According to hybrid DFT (HSE06), the (11-20) face of intermetallic Pt2NiAg (R-3m) (4.1 Å thick layer) (remark: doubtful: it includes the strain energy of another functional's geometry) has a surface energy of 1.70 J/m².
At the DFT-PBEsol level, the (10-11) surface of Ti2Se3 (R-3c) (10.3 Å film) shows a surface energy of 0.87 J/m².
At the PET-OMat-S (machine-learned potential) level, the (0001) surface of β-Ge3N4 (P63/m) (7.7 Å film) shows a surface energy of 1.95 J/m².
At the DFT (r2SCAN) level, the (110) face of RuWO5 (ruthenium tungsten oxide) (Pmma) (4.0 Å thick layer) shows a surface energy of 1.45 J/m².
According to hybrid DFT (HSE06), the (100) face of LaRhGeO (P4/nmm) (6.2 Å thick layer) (remark: doubtful: it includes the strain energy of another functional's geometry) has a surface energy of 1.33 J/m².
According to DFT-PBEsol, the (010) face of Tl5BiSe4 (thallium bismuth selenide) (C2/m) (4.3 Å thick layer) has a surface energy of 0.21 J/m².
According to MACE-MPA-0 (machine-learned potential), the (010) face of BeZnTe2 (beryllium zinc telluride) (Cm) (6.2 Å thick layer) has a surface energy of 0.27 J/m².
According to DFT-PBEsol, the (100) face of BaMgCuAs2 (barium magnesium copper arsenide) (I-4m2) (8.4 Å thick layer) has a surface energy of 0.77 J/m².